{"formula": "hydrogenated amorphous silicon carbide (SiC:H) with 42% H (modelled as Si40C44H60)", "case": "reaction Si-H + H2 → Si-H + H2 of one molecule with one Si-H bond, at one 1.48 Å bond picked as typical, with the attacked Si bonded to H at 1.48, C at 1.85, C at 1.87 and C at 1.89 Å, and the leaving H to 1 Si", "xc": "transition-state theory on r²SCAN+rVV10", "remark": "not checked against measurements; the glass is a bond-switching model; other bonds change too; no tunnelling or back reaction", "log10 of the prefactor in s⁻¹ (including the zero-point term, 25 °C)": 10.5, "log10 of the rate constant in s⁻¹ (once the molecule is beside the bond, 400 °C)": -10.6, "log10 of the rate per bond in s⁻¹ (in equilibrium with the gas at 1 bar, 400 °C)": -14.0, "log10 of the prefactor in s⁻¹ (including the zero-point term, 400 °C)": 10.4, "log10 of the rate constant in s⁻¹ (once the molecule is beside the bond, 900 °C)": -1.8, "log10 of the rate per bond in s⁻¹ (in equilibrium with the gas at 1 bar, 900 °C)": -5.2}
{"formula": "ordinary-density a-SiO2 constructed with a bond-switching algorithm", "case": "reaction Si-O + NH3 → Si-NH2 + H-O of one molecule with one Si-O bond, at one 1.64 Å bond picked for a low product, with the attacked Si bonded to 4 O, and the leaving O to 2 Si at an angle of 143° to the bond", "xc": "transition-state theory on r²SCAN+rVV10", "remark": "not checked against measurements; the glass is a bond-switching model; rough, as the saddle's unstable mode wasn't resolved; no tunnelling or back reaction", "log10 of the prefactor in s⁻¹ (including the zero-point term, 900 °C)": 10.0}
{"formula": "borophosphosilicate glass (Si28B6P4O75, B:P:Si = 3:2:14)", "case": "reaction Si-O + HF → Si-F + H-O of one molecule with one Si-O bond, at one 1.61 Å bond picked for a low product, with the attacked Si bonded to 4 O, and the leaving O to 1 B and 1 Si at an angle of 130° to the bond", "xc": "transition-state theory on r²SCAN+rVV10", "remark": "not checked against measurements; the glass is a bond-switching model; no tunnelling or back reaction", "log10 of the prefactor in s⁻¹ (including the zero-point term, 25 °C)": 13.8, "log10 of the rate constant in s⁻¹ (once the molecule is beside the bond, 400 °C)": 2.3, "log10 of the rate per bond in s⁻¹ (in equilibrium with the gas at 1 bar, 400 °C)": -2.7, "log10 of the prefactor in s⁻¹ (including the zero-point term, 400 °C)": 13.0, "log10 of the rate constant in s⁻¹ (once the molecule is beside the bond, 900 °C)": 6.6, "log10 of the rate per bond in s⁻¹ (in equilibrium with the gas at 1 bar, 900 °C)": 0.9}
{"formula": "amorphous SiCN:H with a hydrogen content of 39 at.% (simulation cell Si36N22C28H54)", "case": "reaction Si-H + HF → Si-F + H2 of one molecule with one Si-H bond, at one 1.49 Å bond picked for a low transition state, with the attacked Si bonded to 1 H, 2 N and 1 C, and the leaving H to 1 Si", "xc": "transition-state theory on r²SCAN+rVV10", "remark": "not checked against measurements; the glass is a bond-switching model; other bonds change too; the highest of 2 saddles; rough, as the saddle's unstable mode wasn't resolved; no tunnelling or back reaction", "log10 of the prefactor in s⁻¹ (including the zero-point term, 25 °C)": 13.6, "log10 of the rate constant in s⁻¹ (once the molecule is beside the bond, 400 °C)": 6.0, "log10 of the rate per bond in s⁻¹ (in equilibrium with the gas at 1 bar, 400 °C)": 2.7, "log10 of the prefactor in s⁻¹ (including the zero-point term, 400 °C)": 12.9, "log10 of the rate constant in s⁻¹ (once the molecule is beside the bond, 900 °C)": 8.8, "log10 of the rate per bond in s⁻¹ (in equilibrium with the gas at 1 bar, 900 °C)": 4.5}
{"formula": "organosilicate glass (SiCOH) with two methyl groups to three Si (modelled as Si27C18O45H54)", "case": "reaction Si-O + H2O → Si-OH + H-O of one molecule with one Si-O bond, at one 1.63 Å bond picked for a low transition state, with the attacked Si bonded to 4 O, and the leaving O to 2 Si at an angle of 126° to the bond", "xc": "transition-state theory on r²SCAN+rVV10", "remark": "not checked against measurements; the glass is a bond-switching model; no tunnelling or back reaction", "log10 of the prefactor in s⁻¹ (including the zero-point term, 25 °C)": 13.1, "log10 of the rate constant in s⁻¹ (once the molecule is beside the bond, 400 °C)": 2.3, "log10 of the rate per bond in s⁻¹ (in equilibrium with the gas at 1 bar, 400 °C)": -1.2, "log10 of the prefactor in s⁻¹ (including the zero-point term, 400 °C)": 12.2, "log10 of the rate constant in s⁻¹ (once the molecule is beside the bond, 900 °C)": 6.2, "log10 of the rate per bond in s⁻¹ (in equilibrium with the gas at 1 bar, 900 °C)": 1.5}
{"formula": "a-SiO2 (1 OH per 6 Si, Si36O75H6 supercell)", "case": "reaction Si-O + H2O → Si-OH + H-O of one molecule with one Si-O bond, at one 1.62 Å bond picked for a low product, with the attacked Si bonded to 4 O, and the leaving O to 2 Si at an angle of 152° to the bond", "xc": "transition-state theory on r²SCAN+rVV10", "remark": "not checked against measurements; the glass is a bond-switching model; no tunnelling or back reaction", "log10 of the prefactor in s⁻¹ (including the zero-point term, 900 °C)": 11.8}
{"formula": "amorphous phase of Si4O5N2", "case": "reaction Si-N + NH3 → Si-NH2 + H-N of one molecule with one Si-N bond, at one 1.71 Å bond picked as typical, with the attacked Si bonded to 4 N, and the leaving N to 3 Si at angles of 113° and 129° to the bond", "xc": "transition-state theory on r²SCAN+rVV10", "remark": "not checked against measurements; a learned potential made the glass; other bonds change too; includes the molecule's move from another atom, where it may react more easily; rough, as the saddle's unstable mode wasn't resolved; the attacked bond doesn't fully break; no tunnelling or back reaction", "log10 of the prefactor in s⁻¹ (including the zero-point term, 25 °C)": 13.6, "log10 of the rate constant in s⁻¹ (once the molecule is beside the bond, 400 °C)": 3.3, "log10 of the prefactor in s⁻¹ (including the zero-point term, 400 °C)": 13.0, "log10 of the rate constant in s⁻¹ (once the molecule is beside the bond, 900 °C)": 7.3, "log10 of the prefactor in s⁻¹ (including the zero-point term, 900 °C)": 12.9}
{"formula": "hydrogenated amorphous silicon nitride (a-SiN:H, 20 at.% H, Si44N62H26 supercell)", "case": "reaction Si-N + H2 → Si-H + H-N of one molecule with one Si-N bond, at one 1.88 Å bond picked for a low transition state, with the attacked Si bonded to 4 N, and the leaving N to 3 Si at angles of 119° and 129° to the bond", "xc": "transition-state theory on r²SCAN+rVV10", "remark": "not checked against measurements; the glass is a bond-switching model; no tunnelling or back reaction", "log10 of the prefactor in s⁻¹ (including the zero-point term, 25 °C)": 11.0, "log10 of the rate constant in s⁻¹ (once the molecule is beside the bond, 400 °C)": 3.7, "log10 of the prefactor in s⁻¹ (including the zero-point term, 400 °C)": 11.2, "log10 of the rate constant in s⁻¹ (once the molecule is beside the bond, 900 °C)": 6.8, "log10 of the prefactor in s⁻¹ (including the zero-point term, 900 °C)": 11.2}
{"formula": "amorphous Zr2Al2O7", "case": "reaction Zr-O + H2O → Zr-OH + H-O of one molecule with one Zr-O bond, at one 2.06 Å bond picked as typical, with the attacked Zr bonded to 8 O, and the leaving O to 3 Zr at angles of 111° and 121° to the bond", "xc": "transition-state theory on r²SCAN+rVV10", "remark": "not checked against measurements; a learned potential made the glass; other bonds change too; the highest of 2 saddles; includes the molecule's move from another atom, where it may react more easily; rough, as the saddle's unstable mode wasn't resolved; the attacked bond doesn't fully break; a higher saddle may lie on the way; no tunnelling or back reaction", "log10 of the prefactor in s⁻¹ (including the zero-point term, 25 °C)": 13.3, "log10 of the prefactor in s⁻¹ (including the zero-point term, 400 °C)": 13.5, "log10 of the prefactor in s⁻¹ (including the zero-point term, 900 °C)": 13.7}
{"formula": "amorphous Si36F8O68 representing fluorosilicate glass (SiOF) with 7 at.% F", "case": "reaction Si-F + H2 → Si-H + HF of one molecule with one Si-F bond, at one 1.59 Å bond picked for a low transition state, with the attacked Si bonded to F at 1.59, O at 1.61, O at 1.61 and O at 1.61 Å, and the leaving F to 1 Si", "xc": "transition-state theory on r²SCAN+rVV10", "remark": "not checked against measurements; the glass is a bond-switching model; no tunnelling or back reaction", "log10 of the prefactor in s⁻¹ (including the zero-point term, 900 °C)": 10.1}
{"formula": "a-C:H network whose H atomic fraction is 36% (represented by C96H54)", "case": "reaction C=C + H2O → C(OH)-CH of one molecule with one C=C bond, at one 1.34 Å bond picked for a low transition state, with the attacked C bonded to 3 C, and the double bond's other C to 1 H and 2 C at angles of 116° and 128° to the bond", "xc": "transition-state theory on r²SCAN+rVV10", "remark": "not checked against measurements; the glass is a bond-switching model; no tunnelling or back reaction", "log10 of the prefactor in s⁻¹ (including the zero-point term, 25 °C)": 15.0, "log10 of the rate constant in s⁻¹ (once the molecule is beside the bond, 400 °C)": 0.4, "log10 of the rate per bond in s⁻¹ (in equilibrium with the gas at 1 bar, 400 °C)": -4.4, "log10 of the prefactor in s⁻¹ (including the zero-point term, 400 °C)": 13.9, "log10 of the rate constant in s⁻¹ (once the molecule is beside the bond, 900 °C)": 5.8, "log10 of the rate per bond in s⁻¹ (in equilibrium with the gas at 1 bar, 900 °C)": 0.1}
{"formula": "Si40O40N18C10H14 model of amorphous SiOCN with 11 at.% hydrogen", "case": "reaction Si-O + H2 → Si-H + H-O of one molecule with one Si-O bond, at one 1.67 Å bond picked for a low transition state, with the attacked Si bonded to 3 O and 1 C, and the leaving O to 2 Si at an angle of 158° to the bond", "xc": "transition-state theory on r²SCAN+rVV10", "remark": "not checked against measurements; the glass is a bond-switching model; other bonds change too; the highest of 2 saddles; rough, as the saddle's unstable mode wasn't resolved; no tunnelling or back reaction", "log10 of the prefactor in s⁻¹ (including the zero-point term, 900 °C)": 10.2}
{"formula": "Si-rich a-SiN:H with 13 at.% H (Si52N56H16 model)", "case": "reaction Si-N + H2O → Si-OH + H-N of one molecule with one Si-N bond, at one 1.78 Å bond picked for a low transition state, with the attacked Si bonded to 3 N and 1 Si, and the leaving N to 3 Si at angles of 103° and 113° to the bond", "xc": "transition-state theory on r²SCAN+rVV10", "remark": "not checked against measurements; the glass is a bond-switching model; no tunnelling or back reaction", "log10 of the prefactor in s⁻¹ (including the zero-point term, 25 °C)": 14.8, "log10 of the rate constant in s⁻¹ (once the molecule is beside the bond, 400 °C)": 10.6, "log10 of the rate per bond in s⁻¹ (in equilibrium with the gas at 1 bar, 400 °C)": 6.7, "log10 of the prefactor in s⁻¹ (including the zero-point term, 400 °C)": 13.8, "log10 of the rate constant in s⁻¹ (once the molecule is beside the bond, 900 °C)": 11.7, "log10 of the rate per bond in s⁻¹ (in equilibrium with the gas at 1 bar, 900 °C)": 6.1}
{"formula": "Si28B24N54C8H10 model of amorphous SiBCN with 8 at.% hydrogen", "case": "reaction Si-N + H2O → Si-OH + H-N of one molecule with one Si-N bond, at one 1.86 Å bond picked for a low transition state, with the attacked Si bonded to 3 N and 1 C, and the leaving N to 3 Si at angles of 107° and 119° to the bond", "xc": "transition-state theory on r²SCAN+rVV10", "remark": "not checked against measurements; the glass is a bond-switching model; no tunnelling or back reaction", "log10 of the prefactor in s⁻¹ (including the zero-point term, 25 °C)": 14.4, "log10 of the prefactor in s⁻¹ (including the zero-point term, 400 °C)": 13.6, "log10 of the prefactor in s⁻¹ (including the zero-point term, 900 °C)": 13.4}
{"formula": "OSG (SiCOH) with a Si-CH2-Si to Si-O-Si ratio of 1:3 (Si32C16O48H32 cell)", "case": "reaction Si-O + H2 → Si-H + H-O of one molecule with one Si-O bond, at one 1.62 Å bond picked for a low product, with the attacked Si bonded to 4 O, and the leaving O to 2 Si at an angle of 162° to the bond", "xc": "transition-state theory on r²SCAN+rVV10", "remark": "not checked against measurements; the glass is a bond-switching model; no tunnelling or back reaction", "log10 of the prefactor in s⁻¹ (including the zero-point term, 25 °C)": 10.4, "log10 of the rate constant in s⁻¹ (once the molecule is beside the bond, 400 °C)": -8.1, "log10 of the rate per bond in s⁻¹ (in equilibrium with the gas at 1 bar, 400 °C)": -11.6, "log10 of the prefactor in s⁻¹ (including the zero-point term, 400 °C)": 10.2, "log10 of the rate constant in s⁻¹ (once the molecule is beside the bond, 900 °C)": -0.4, "log10 of the rate per bond in s⁻¹ (in equilibrium with the gas at 1 bar, 900 °C)": -3.8}
{"formula": "phosphosilicate glass (P/Si molar ratio 0.125, simulated as Si32P4O74)", "case": "reaction Si-O + H2O → Si-OH + H-O of one molecule with one Si-O bond, at one 1.63 Å bond picked for a low transition state, with the attacked Si bonded to 4 O, and the leaving O to 2 Si at an angle of 126° to the bond", "xc": "transition-state theory on r²SCAN+rVV10", "remark": "not checked against measurements; the glass is a bond-switching model; no tunnelling or back reaction", "log10 of the prefactor in s⁻¹ (including the zero-point term, 900 °C)": 10.5}
{"formula": "hydrogenated amorphous silicon carbonitride (SiCN:H) with 21% H (modelled as Si46N32C26H28)", "case": "reaction Si-C + NH3 → Si-NH2 + H-C of one molecule with one Si-C bond, at one 1.88 Å bond picked as typical, with the attacked Si bonded to 2 N and 2 C, and the leaving C to 1 H and 3 Si at angles of 109°, 114° and 116° to the bond", "xc": "transition-state theory on r²SCAN+rVV10", "remark": "not checked against measurements; the glass is a bond-switching model; no tunnelling or back reaction", "log10 of the prefactor in s⁻¹ (including the zero-point term, 25 °C)": 12.2, "log10 of the prefactor in s⁻¹ (including the zero-point term, 400 °C)": 11.0, "log10 of the prefactor in s⁻¹ (including the zero-point term, 900 °C)": 10.6}
{"formula": "amorphous Si40O70 (SiOₓ, x = 1.75)", "case": "reaction Si-O + NH3 → Si-NH2 + H-O of one molecule with one Si-O bond, at one 1.63 Å bond picked for a low transition state, with the attacked Si bonded to 4 O, and the leaving O to 2 Si at an angle of 137° to the bond", "xc": "transition-state theory on r²SCAN+rVV10", "remark": "not checked against measurements; the glass is a bond-switching model; no tunnelling or back reaction", "log10 of the prefactor in s⁻¹ (including the zero-point term, 25 °C)": 15.1, "log10 of the rate constant in s⁻¹ (once the molecule is beside the bond, 400 °C)": 6.2, "log10 of the rate per bond in s⁻¹ (in equilibrium with the gas at 1 bar, 400 °C)": 2.2, "log10 of the prefactor in s⁻¹ (including the zero-point term, 400 °C)": 13.8, "log10 of the rate constant in s⁻¹ (once the molecule is beside the bond, 900 °C)": 9.1, "log10 of the rate per bond in s⁻¹ (in equilibrium with the gas at 1 bar, 900 °C)": 3.7}
{"formula": "H-free a-SiO_xC_y with 9 at.% C (cell composition Si42C10O64)", "case": "reaction Si-O + H2O → Si-OH + H-O of one molecule with one Si-O bond, at one 1.67 Å bond picked for a low transition state, with the attacked Si bonded to 4 O, and the leaving O to 2 Si at an angle of 133° to the bond", "xc": "transition-state theory on r²SCAN+rVV10", "remark": "not checked against measurements; the glass is a bond-switching model; other bonds change too; includes the molecule's move from another atom, where it may react more easily; no tunnelling or back reaction", "log10 of the prefactor in s⁻¹ (including the zero-point term, 25 °C)": 14.3, "log10 of the rate constant in s⁻¹ (once the molecule is beside the bond, 400 °C)": 8.2, "log10 of the prefactor in s⁻¹ (including the zero-point term, 400 °C)": 13.3, "log10 of the rate constant in s⁻¹ (once the molecule is beside the bond, 900 °C)": 10.0, "log10 of the prefactor in s⁻¹ (including the zero-point term, 900 °C)": 13.0}
{"formula": "amorphous phase of GeS2", "case": "reaction Ge-S + H2O → Ge-OH + H-S of one molecule with one Ge-S bond, at one 2.14 Å bond picked for a low transition state and for a low product, with the attacked Ge bonded to 3 S, and the leaving S to 2 Ge at an angle of 100° to the bond", "xc": "transition-state theory on r²SCAN+rVV10", "remark": "not checked against measurements; a learned potential made the glass; the attacked bond doesn't fully break; no tunnelling or back reaction", "log10 of the prefactor in s⁻¹ (including the zero-point term, 900 °C)": 13.5}
{"formula": "low-k organosilicate glass (SiCOH) with a 1:3 CH3:Si ratio (Si30C10O55H30 supercell)", "case": "reaction Si-O + HCl → Si-Cl + H-O of one molecule with one Si-O bond, at one 1.63 Å bond picked for a low product, with the attacked Si bonded to 3 O and 1 C, and the leaving O to 2 Si at an angle of 151° to the bond", "xc": "transition-state theory on r²SCAN+rVV10", "remark": "not checked against measurements; the glass is a bond-switching model; rough, as the saddle's unstable mode wasn't resolved; no tunnelling or back reaction", "log10 of the prefactor in s⁻¹ (including the zero-point term, 900 °C)": 12.0}
{"formula": "amorphous phase of La2Si2O7", "case": "reaction La-O + H2O → La-OH + H-O of one molecule with one La-O bond, at one 2.43 Å bond picked as typical, with the attacked La bonded to 8 O, and the leaving O to 1 Si and 2 La at angles of 108° and 157° to the bond", "xc": "transition-state theory on r²SCAN+rVV10", "remark": "not checked against measurements; a learned potential made the glass; other bonds change too; rough, as the saddle's unstable mode wasn't resolved; no tunnelling or back reaction", "log10 of the prefactor in s⁻¹ (including the zero-point term, 25 °C)": 13.3, "log10 of the prefactor in s⁻¹ (including the zero-point term, 400 °C)": 13.0, "log10 of the prefactor in s⁻¹ (including the zero-point term, 900 °C)": 13.0}
{"formula": "carbon-doped oxide (SiCOH) with one CH3 per Si (amorphous Si22C22O33H66 model)", "case": "reaction Si-O + NH3 → Si-NH2 + H-O of one molecule with one Si-O bond, at one 1.63 Å bond picked as typical, with the attacked Si bonded to 3 O and 1 C, and the leaving O to 2 Si at an angle of 148° to the bond", "xc": "transition-state theory on r²SCAN+rVV10", "remark": "not checked against measurements; the glass is a bond-switching model; no tunnelling or back reaction", "log10 of the prefactor in s⁻¹ (including the zero-point term, 900 °C)": 11.3}